First-principles data

According to r2SCAN meta-GGA, Ba2HfO4 [I4/mmm] has an electron density-of-states effective mass of 0.56 m_0, a lightest principal electron mass of 0.49 m_0, an effective electron mass m_n* in the direction of largest mass of 0.78 m_0, a splitting between the lowest and next conduction bands at the conduction band minimum of 0.26 eV, a hole density-of-states effective mass of 4.95 m_0 and a minimum eigenvalue of the hole effective-mass tensor of 0.94 m_0.